Simulation summary

| formula | theory | remark | reaction energy E_rxn, non-interacting separate adsorbates [eV] |
|---|---|---|---|
| reaction Al(CH3CH(CH2)CH3)2I* → Al(CH3CH(CH2)CH3)I* + CH3CH(CH2)CH3* on Al-terminated θ-CuAl2(001) | RPBE//rev-vdW-DF2 | this method puts whole depositions too far uphill | -0.46 |